compound	system	functional	remark	solution energy with respect to elemental bulk Al [eV]
an extra Al atom in amorphous TiN	relaxed from the largest voids, mean over sites	RPBE on r²SCAN geometries	not checked against measurements; a learned potential made the glass; the glass settled further at some sites	0.65